r²SCAN ΔSCF on r²SCAN+rVV10 geometries predicts that an O atom (in O4Ru; bonded to Ru, and to Si of the surface) of reacted RuO4 (turned into CH3O4Ru (with CH3 from the slab, on Si)) on amorphous SiO₂ with a surface Si-CH₃ density of 4.1 nm⁻² (coverage 0.69 × 10¹⁴ cm⁻²) (remark: its lab check passed, but had no case like this; one small patch, and a learned potential made the glass; other products may be lower) has an O 1s core ionization energy (relative to the vacuum level of the surface with no adsorbate, calibrated using one experimental peak) of 536.98 eV, an O 1s relative binding energy (substrate line set to zero) of -0.36 eV, an initial-state component of the O 1s binding energy shift with respect to the substrate line of 0.34 eV and an O 1s XPS shift due to final-state effects, measured from the substrate's own peak of -0.70 eV.
HSE06 on r²SCAN geometries gives an H atom (of a hydroxyl; nearest O at 0.990 and 1.70 Å; its O has Zn at 1.94 Å (which has 4 O), In at 2.11 Å (5 O)) at interstitial H (charge +1; as a hydroxyl; nearest metals Zn at 2.5 Å, In at 2.6 Å, Ga at 2.9 Å, Zn at 2.9 Å and Zn at 3.1 Å) in amorphous InGaZnO₄ generated with a cooling rate of 3 K/ps (remark: such values missed their lab check, which had only other elements; a learned potential made the glass; includes a lasting rearrangement of the glass) a ²H QCC (C_Q) of 0.215 MHz and an electric field gradient asymmetry parameter of 0.04.
ωB97M-V//r²SCAN+rVV10 predicts that the reaction [C4H12NSi]* + Ru(tmm)(CO)3 → [C4H12NSi]Ru(tmm)(CO)2* + CO (Ru(tmm)(CO)3 = tricarbonyl(trimethylenemethane)ruthenium) at a full inhibitor layer of bis(dimethylamino)dimethylsilane (bound by SiMe2(NMe2)2 + H* → SiC4H12N* + C2H7N; 1.7 per nm²) on amorphous HfO₂ surface bearing 6.7 OH groups per nm² (in-plane cell area 1.19 nm²) (remark: not checked against measurements; an unconfirmed saddle; one patch of a glass that a learned potential made) has an apparent activation energy relative to the separated reactants of 1.25 eV and a surface reaction barrier starting from the adsorbed state of 1.89 eV.
r²SCAN+rVV10 gives monoclinic P21/c Hf₀.₅Zr₀.₅O₂ doped with 18.8% Ge on the cation sites (unstressed, disorder represented by a single Hf₁₃Zr₁₃Ge₆O₆₄ quasirandom cell) (remark: the monoclinic phase is strongly distorted) a mean q_B(Ge) of 2.52 e, a mean q_B(Hf) of 2.72 e, a mean q_B(Zr) of 2.69 e and a mean q_B(O) of -1.33 e.
rev-vdW-DF2 predicts that the F-transfer step from adsorbed CF₄ to the Ru(0001) surface, CF₄* → CF₃* + F* has a breaking F-C bond distance at the TS of 2.12 angstrom, a magnitude of the imaginary frequency at the transition state in the rigid-slab approximation of 207 cm^-1, a net atomic Bader charges summed over the adsorbate in the transition state of -0.47 e and a ZPE correction to the forward barrier of -0.10 eV.
PBEsol ΔSCF on r²SCAN geometries predicts that the complex formed by an O vacancy defect and Al substituting for Zr in monoclinic zirconium oxide (P2₁/c) (charge +1, on the O site with 3 Zr at 2.05 to 2.16 Å, atom: Al with 5 O at 1.82 to 2.02 Å, part of the defect) (remark: such values missed their lab check, which had only other elements) has an Al 2p BE shift referenced to the aluminum-on-zirconium defect with charge -1 of 0.33 eV.
a collision-limit estimate on ωB97M(2)//PBE0-D3(BJ) gives the gas-phase reaction Sn(dmap)2 → Sn(dmap) + dmap (dmap: 1-dimethylamino-2-propoxo) (remark: not checked against measurements) a log10 of an upper bound on the high-pressure rate constant in s⁻¹ at 200 °C of -23.0, a log10 of an upper bound on the high-pressure rate constant in s⁻¹ at 300 °C of -15.2 and a log10 of an upper bound on the high-pressure rate constant in s⁻¹ at 400 °C of -9.7.
r²SCAN+rVV10 predicts that the reaction GeH3* + H* → GeH2* + H2(g) (elimination from an adsorbed fragment; the group's H leaves with the other site's H, and its Ge atom bonds to that site) at two neighbouring rebonded atoms at a step's foot (Si-GeH3 and Si-H) on otherwise H-saturated Si(001)(2×1) containing rebonded SB steps (in-plane supercell area 4.73 nm²) (remark: not checked against measurements) has a reaction energy to the separated products of 1.10 eV, a ΔE(ads. products), pre-desorption reaction energy of 1.04 eV and a product desorption energy of 0.05 eV.
ωB97M-V/SMD//B3LYP-D4 gives Ge–Ge bond scission in the Ge model cluster Ge(GeH₃)₂(OH)–GeH₃ by F⁻(aq) (reactants plus 3 explicit H2O, etchant conc. 1 M, direct non-adduct route) (remark: this method missed its lab check; no saddle was found, so a constrained structure stands in for it) an electronic energy of the first transition state relative to the separated reactants (Ge-F forms and Ge-Ge breaks) of 46.2 kJ/mol.
ωB97M-V//ωB97X-D3(BJ) predicts that gaseous MoCp2Br2⁻ (doublet, in loosely held pieces, anion of: dibromobis(cyclopentadienyl)molybdenum) has an electronic energy difference E(quartet) − E(doublet) of 0.56 eV.
DFT (r2SCAN) gives Al segregated at the Σ9 (221)[11̄0] symmetric tilt grain boundary in fcc Rh (Γ = 1/0.87 atoms/nm²) (remark: not checked against measurements; the host has moments that may be an artifact) a solute segregation energy at the fracture surface, lowest-energy site of both surfaces, relative to a substitutional site in bulk Rh (negative means attraction to the surface) of -0.39 eV.
non-spin-polarized r²SCAN+rVV10//rev-vdW-DF2 predicts that cyclo[C(CHCH)CHCHCHCHCH]* → cyclo[C(CCH)CHCHCHCHCH]* + H* on Mo(110) (remark: the same calculation in rev-vdW-DF2 missed its lab check; these minima needn't be the lowest) has a forward reaction barrier relative to the local minimum directly before the TS of 0.243 eV and an intrinsic reverse barrier from the local minimum adjoining the transition state on the product side of 1.222 eV.
transition-state theory on optB88-vdW//r²SCAN+rVV10 predicts that the reaction [C5H9O2]* + Ru(tmm)(CO)3 → [C5H9O2]Ru(tmm)(CO)2* + CO (Ru(tmm)(CO)3 = tricarbonyl(trimethylenemethane)ruthenium) at a full inhibitor layer of pivalic acid (bound by tBuCOOH → C5H9O2* + ½ H2; 3.4 per nm²) on bare Cu(111) (1.48 nm² cell, gas at 10 Pa) (remark: not checked against measurements; a higher saddle may lie on the way; an unconfirmed saddle; with estimated vibrations) has a log10 of the net rate per site in s⁻¹ at 150 °C, ignoring competing reactions of -27.3, a log10 of the net rate per site in s⁻¹ at 250 °C, ignoring competing reactions of -22.2 and a log10 of the net rate per site in s⁻¹ at 350 °C, ignoring competing reactions of -18.7.
DFT (r2SCAN) predicts that Ti3B4 (Immm) (remark: not checked against measurements) has a combined area of the spin-up and spin-down Fermi surfaces of 21.8 Å⁻², a ⟨v_F⟩ of 4.77 ×10⁵ m/s and a g(E_F), electronic density of states per atom at the Fermi level of 0.297 states/(eV atom).
ωB97M(2)//PBE0-D3(BJ) predicts that the gas-phase reaction Zn(NCO)2 → Zn(NCO) + NCO (remark: not checked against measurements) has a DH_298 (bond dissociation enthalpy) of 431.1 kJ mol⁻¹.
DD-r²SCAN predicts that a vacancy of Zr in HfZrO4 (Pc) (net spin 1 μB at charge -1 and 0 μB at charge -2) has a (-1/-2) charge transition level above the VBM of 2.19 eV and a (-1/-2) charge transition level below the CBM of 4.14 eV.
DFT (PBEsol) predicts that O on P's site in zinc-blende GaP (F-43m) (charge +1) (remark: rough, as an atom is too loosely held to be harmonic) has a radial force constant k_r between O and each of its 3 nearest Ga neighbours of 3.6 eV/Å² and a spring constant along the line from oxygen to the 4th closest gallium atom of -1.2 eV/Å².
DFT (PBEsol) gives NaTaO₃ perovskite (fully relaxed Pnma, axes a_pc ≤ b_pc ≤ c_pc, single-domain response at 0 K and constant strain) (remark: the same calculation in r2SCAN+rVV10 missed its lab check; the soft mode is very sensitive to the pseudopotentials) an effective k value along b over ±1 MV/cm of 135, an induced dielectric polarization P_ind (E ∥ b, 1 MV/cm) of 11.86 μC/cm2 and a stored energy density at 1 MV/cm along the b axis of 5.26 J/cm³.